the reaction CH3CH2I* → CH3CHI* + H* on Ir(111) precovered with 2.9 CH2CHCH2 per nm², 1.03 nm² cell by r2SCAN+rVV10//rev-vdW-DF2 (remark: the same calculation in rev-vdW-DF2 missed its lab check on clean surfaces' barriers; the layer rearranges into a higher form than its reference, and a lower one may exist; any barrier to entering the layer is left out) -> TS energy vs. gas-phase reactant -0.02 eV